DFT results

## the reaction HCOOH* → HCO* + OH* on Mo(110) precovered with 5.3 Br per nm², 1.12 nm² cell
rev-vdW-DF2 results
remark: this method missed its lab check on clean surfaces' barriers; the layer rearranges into a higher form than its reference, and a lower one may exist; any barrier to entering the layer is left out
ETS relative to the gas-phase reactant: -0.78 eV

## amorphous oxide of Ga and Zn in the atomic ratio 1:1, Zn atom (bonded to 3 O; to 4 O without the defect; 2.65 Å from the defect) at an O vacancy (charge +2; the missing O was bonded to 1 Ga and 3 Zn; nearest metals Ga at 2.5 Å, Zn at 2.6 Å, Zn at 2.7 Å, Zn at 2.8 Å and Ga at 3.6 Å)
HSE06 on r2SCAN geometries results
remark: such values missed their lab check; a learned potential made the glass; includes a lasting rearrangement of the glass
⁶⁷Zn quadrupole coupling constant (C_Q): 52.5 MHz

## hexagonal Pb₃Ca₅ (P6₃/mcm, No. 193), r2SCAN-relaxed structure
PBEsol + Boltzmann transport with a constant mean free path results
remark: the same calculation in r2SCAN missed its lab check; so anisotropic that a polycrystal's value can lie far from the mean
ordinary Hall effect (OHE) coefficient in a weak a-axis magnetic field at 295 K (negative for electrons): 1.97 ×10⁻¹⁰ m³/C
initial slope dρ_H/dB of the ordinary Hall resistivity at 295 K for B ∥ c (negative if electron-like): -31.7 ×10⁻¹⁰ m³/C
ordinary RH at 295 K (low-field limit, directional average, negative if electron-like): -9.24 ×10⁻¹⁰ m³/C

## tetragonal ZnIr₂B₂ (I4/mmm, No. 139), r2SCAN-relaxed structure
PBEsol + Boltzmann transport with a constant relaxation time results
remark: the same calculation in r2SCAN missed its lab check on Hall coefficients for a constant mean free path; so anisotropic that a polycrystal's value can lie far from the mean
ordinary Hall effect (OHE) coefficient in a weak a-axis magnetic field at 295 K (negative for electrons): 28.8 ×10⁻¹⁰ m³/C
initial slope dρ_H/dB of the ordinary Hall resistivity at 295 K for B ∥ c (negative if electron-like): -0.240 ×10⁻¹⁰ m³/C
ordinary RH at 295 K (low-field limit, directional average, negative if electron-like): 19.1 ×10⁻¹⁰ m³/C

## oxygen transfer to the surface (MoO₂* → MoO* + O*) on tetragonal MoSi₂(112) with Si termination and an initial O adatom density of 12.1 nm⁻², surface cell area 1.24 nm²
harmonic transition-state theory on RPBE//rev-vdW-DF2 results
remark: the surface itself rearranges; the layer rearranges into a higher form than its reference, and a lower one may exist; the layer has a lower arrangement that the search missed; may include a further rebuilding of the surface
log10 k_fwd (s⁻¹) at 200 °C: -0.4
log10 k_fwd (s⁻¹) at 300 °C: 1.9
log10 k_fwd (s⁻¹) at 400 °C: 3.5

## clean Ru(0001), ordered monolayer of the carboxylic acid C13H10O2 (R-COOH → RCOO* + ½ H2, R = biphenyl-4-yl), molecules packed at 3.97 per nm², 2 to a cell
rev-vdW-DF2 results
remark: this kind of calculation missed its lab check
height of the monolayer's topmost atom above that of the uncoated surface, excluding hydrogen atoms: 11.1 Å

## CH₂NH₂(ads) → CHNH₂(ads) + H(ads) on NiAl(110) with mixed Al/Ni termination
rev-vdW-DF2 results
remark: this method missed its lab check
activation energy from the adsorbed reactant: 0.69 eV

## La_i in a-SiCN:H ([H] = 39 at.%), ensemble mean over amorphous models, lowest-energy site in each
PBEsol on r2SCAN geometries results
remark: not checked against measurements; the glass is a bond-switching model
trap level Et − Ev (3+/+): 0.44 eV
trap level Et − Ev (+/0): 2.47 eV

## amorphous oxide of In and Ga in the atomic ratio 3:1, In atom (with a share of the trapped electrons; neighbours O at 2.10, 2.17, 2.20 and 2.47 Å; nearest metal In at 2.86 Å; 2.66 Å from the defect) at interstitial H (charge -1; as a hydroxyl; nearest metals Ga at 2.4 Å, Ga at 2.5 Å, In at 2.7 Å, Ga at 2.8 Å and In at 3.0 Å)
LAK on r2SCAN geometries results
remark: such values missed their lab check, which had only other elements; a learned potential made the glass; it may ionize in a larger cell; metals trap two of the electrons, and in HSE06 such forms are almost never as stable as charge +1; includes a lasting rearrangement of the glass
quadrupole coupling constant C_Q of ¹¹⁵In: -249 MHz
electric-field-gradient (EFG) asymmetry η: 0.37

## a-In–Ga–Zn–O with cation ratio In:Ga:Zn = 5:1:3, In atom (neighbours O at 2.03, 2.12, 2.25, 2.26 and 2.59 Å; H at 1.96 Å; nearest metal Ga at 2.95 Å; 1.96 Å from the defect) at an O vacancy holding two H (charge +2; as one H on metal and a hydroxyl; the missing O was bonded to 2 In and 1 Zn; nearest metals In at 2.0 Å, In at 2.1 Å, Zn at 2.3 Å, In at 3.2 Å and Zn at 3.3 Å)
HSE06 on r2SCAN geometries results
remark: such values missed their lab check, which had only other elements; a learned potential made the glass
quadrupole coupling constant C_Q of ¹¹⁵In: -304 MHz
electric-field-gradient (EFG) asymmetry η: 0.52

## the gas-phase ion-pair formation e⁻ + SnCl3(OEt) → SnCl2(OEt)⁺ + Cl⁻ + e⁻
r2SCAN-D4//ωB97X-D3(BJ) results
remark: not checked against measurements
0 K thermochemical threshold energy: 8.19 eV

## the aqueous equilibrium [Zn(H2O)6]²⁺ + C2H3N4⁻ ⇌ [Zn(C2H3N4)(H2O)5]⁺ + H2O, ligand, in any protonation state: 3-amino-1,2,4-triazole
ωB97M-V/SMD//B3LYP-D4 with 12 explicit outer waters plus a DLPNO-CCSD(T) correction found without them results
remark: the same calculation in ωB97M-V/SMD missed its lab check; the method's mean absolute error on like measurements is 2.3 log units
log K for binding at 25 °C: 6.0

## hexafluoroacetylacetone (enol) adsorbed on bare RuO2(110), molecularly adsorbed at 0.85 per nm²
r2SCAN+rVV10 results
remark: the slab's magnetism is unchecked; the slab's magnetism is probably much exaggerated; at best metastable, as a reacted form is lower in r2SCAN+rVV10
deformation energy of the surface: 0.63 eV
adsorbate preparation energy: 3.10 eV
interaction energy between the distorted adsorbate and distorted surface: -6.17 eV
nonlocal vdW term of the adsorption energy: -0.80 eV

## monoclinic ZnGaInO₄ (P2/m, No. 10), Co_Ga, Ga and Zn ordered in rows, charge +1, spin 3/2, about Cs symmetry, nucleus: In with 6 O at 2.15 to 2.31 Å, 3.68 Å from the atom with the most spin
r2SCAN on HSE06 geometries results
remark: the ground state is unsure; the isotropic part lacks core polarization
¹¹⁵In isotropic hyperfine constant: 0.66 MHz
anisotropic ¹¹⁵In hyperfine interaction constant b (A∥ = a + 2b): 0.23 MHz

## orthorhombic Al₃Ni₅ (Cmmm, No. 65), (110)-oriented top face, current lying in the (110) plane and normal to [001], single-crystalline, specularity p = 0, a axis shorter than b
r2SCAN + a Boltzmann size-effect model results
remark: not checked against measurements; its bulk resistivity comes from a calculation that missed its lab check
square-wire resistivity at 295 K and 5 nm linewidth: 44.3 μΩ cm
square-wire resistivity at 295 K and 10 nm linewidth: 29.6 μΩ cm
square-wire resistivity at 295 K and 20 nm linewidth: 22.2 μΩ cm

## aqueous cleavage of the Si-H bond of Si(SiH3)(CH3)(OH)-H (a cluster model of silicon with carbon) by water, neat H₂O, associative path, 3 added explicit H₂O
ωB97M-V/C-PCM//B3LYP-D4 results
remark: this method missed its lab check
Gibbs free energy barrier at 25 °C (largest rise from the reactants or any preceding minimum): 132.6 kJ mol⁻¹
log10 of the Eyring rate constant per bond (s⁻¹) in pure water at 25 °C: -10.4

## OH-terminated amorphous HfO₂ (6.7 OH nm⁻²), reaction O-H* + HfI4 → O-HfI3* + HI at a full inhibitor layer of trimethoxy(propyl)silane (bound by Si(nPr)(OMe)3 + H* → SiC5H13O2* + CH4O; 2.5 per nm²), 1.19 nm² supercell
rev-vdW-DF2//r2SCAN+rVV10 results
remark: not checked against measurements; one patch of a glass that a learned potential made; the separated products may be too high
overall reaction energy, separated reactants to separated products: -0.13 eV

## α-cristobalite SiO₂(101) with a single-silanol density of 4.9 nm⁻², band of the O-H stretch of hydrogen-bonded OH bonded to Si (one mode per cell) at the reacting site after the step O-H* + InMe3 → O-InMe2* + CH4, cell area 1.6 nm²
PBEsol results
remark: such values missed their lab check in r2SCAN+rVV10; the product may have lower forms
wave number (harmonic): 3193 cm-1

## gas-phase reaction SiH₂I₂ + CH₃OH → SiH₂IOCH₃ + HI
PBE0-D3(BJ)//ωB97X-D3(BJ) results
remark: the same calculation in ωB97M-V missed its lab check on activation energies; a lower saddle may exist
ΔH‡(298 K) relative to separated reactants on the singlet surface: 43.2 kJ mol⁻¹

## amorphous MoO₃ with 4.1 OH/nm² (model of the native oxide on Mo), reaction [C6H5N]H* + MoO2Cl2 → [C6H5N]MoO2Cl* + HCl at a full inhibitor layer of aniline (bound by aniline + OH* → C6H6N* + H2O; 2.7 per nm²), less one molecule per cell,, 1.46 nm² supercell, gas pressure 10 Pa
transition-state theory on rev-vdW-DF2//r2SCAN+rVV10 results
remark: not checked against measurements; a structure isn't fully relaxed; from a constrained structure, not a true saddle; one patch of a glass that a learned potential made; with estimated vibrations
log10(net TOF / s⁻¹) at 250 °C, without competing reactions: -6.4
log10(net TOF / s⁻¹) at 400 °C, without competing reactions: -5.1
log10(net TOF / s⁻¹) at 550 °C, without competing reactions: -4.1

## a Ge dangling bond (backed by three Ge) near the interface of nitrided GeO2 on Ge(001), 0.9 Å into the Ge from interface 1, total charge 0, reaction: Ge• + H2 → Ge-H + H
HISS results
remark: one path at one site in one model; the released atom ends up bonded, not free; not checked against measurements
IS energy referenced to the separated reactants, neutral dangling bond and gas-phase H₂: 0.27 eV
apparent reaction barrier measured from the isolated neutral dangling bond and gaseous H₂: 1.42 eV
reaction energy for infinitely separated reactants and products: 1.38 eV

## a-In–Ga–Zn–O with cation ratio In:Ga:Zn = 1:1:2, O atom (bonded to 2 In and 2 Zn; 3.49 Å from the defect) at interstitial H (charge -1; as H on metal; nearest metals Zn at 1.7 Å, Zn at 1.8 Å, Ga at 2.2 Å, Zn at 2.9 Å and Zn at 3.1 Å)
LAK on r2SCAN geometries results
remark: such values missed their lab check; a learned potential made the glass; usually not the lowest form at this charge; includes a lasting rearrangement of the glass; the sign means little, as η is near 1
¹⁷O quadrupolar coupling constant C_Q: 2.66 MHz

## bare W(110), (cyclopentadienyl)tris(dimethylamido)hafnium adsorbed on a full inhibitor layer of HCOOH (bound by HCOOH → CHO2* + ½ H2; 7.4 per nm²), 1.48 nm² cell, gas at 10 Pa
transition-state theory on r2SCAN+rVV10 results
remark: not checked against measurements; with estimated vibrations
log10 of the fractional coverage of physisorbed or chemisorbed intact molecules in equilibrium with the gas at 250 °C, not counting reactions: -10.2

## O₂ on hydroxylated wurtzite ZnO(0001) (5.6 bridging OH/nm²), molecularly adsorbed at 0.92 per nm²
r2SCAN+rVV10 results
remark: the slab has an unscreened polarization field
shortest non-bonded adsorbate O to surface Zn distance: 2.75 Å
largest change in O-O bond length on adsorption: 0.006 Å

## atomic H adsorbed on Ni-terminated δ-Ni2Si(100) (axes b < a < c) precovered with 1.9 (EtCp) per nm², surface cell area 1.57 nm²
RPBE//rev-vdW-DF2 results
remark: the same calculation in rev-vdW-DF2 missed its lab check on clean surfaces
E_f [reference species: H₂(g)]: 0.07 eV

## reaction Ti(N(CH3)2)* + H* → Ti* + HN(CH3)2* on Si/Ti-terminated C54-TiSi2(131) (axes a < b < c)
harmonic transition-state theory on rev-vdW-DF2 results
remark: this method missed its lab check on barriers
log10 k_fwd (s⁻¹ per site, unit coverages) at 200 °C: -1.0
log10 k_fwd (s⁻¹ per site, unit coverages) at 300 °C: 1.5
log10 k_fwd (s⁻¹ per site, unit coverages) at 400 °C: 3.2
base-10 logarithm of the per-site reverse rate constant in s⁻¹ at 300 °C and unit coverages: 6.4

## β-Si₃N₄(0001) functionalized with OH at 6.0/nm² and NH at 6.0/nm², band of the bend of NH bonded to two Si (mixed with the antisymmetric Si-N stretch of NH bonded to two Si; the higher in wavenumber of 2 such; 9 modes per cell), cell area 1.5 nm²
PBEsol results
remark: such values missed their lab check in r2SCAN+rVV10
intensity-weighted average harmonic wavenumber: 1166 cm-1

## 3-atom Ta cluster on the clean buckled-dimer Si(100)-p(2×2) surface, most stable structure located, not reacted with the substrate
r2SCAN+rVV10 results
remark: this method missed its lab check; an atom lies within the surface; rests on an intact structure that is metastable against reacting with the surface; the flat form isn't level
energy per metal atom referenced to the bulk phase of the metal: 1.33 eV
per-atom atomisation energy of the adsorbed cluster into gas-phase atoms, leaving the clean slab: 6.97 eV

## BN (F-43m), C on N's site next to a vacancy of N, charge 0, atom: C with 4 B at 1.51 to 1.58 Å, part of the defect
r²SCAN results
ground-state Bader charge of C: -2.49 e

## one excess Ir atom in methyl-terminated silicate glass (SiCOH) having 2 methyl groups per 3 Si atoms, net charge +2, Fermi energy at midgap, cell average over ground-state sites
r2SCAN+rVV10 on r2SCAN geometries results
remark: not checked against measurements; the glass is a bond-switching model
solution energy relative to bulk Ir: 7.90 eV
solution energy relative to an isolated Ir atom: 0.33 eV

## one Cu atom on a perfect InSe monolayer without a substrate, at the energy maximum along the penetration reaction coordinate
r2SCAN+rVV10 results
energy cost of deforming the sheet: 0.58 eV

## gaseous AsCl(NEtMe), name: chloro(ethylmethylamido)arsenic
ωB97M-V//ωB97X-D3(BJ) results
remark: not checked against measurements
adiabatic EA: 1.45 eV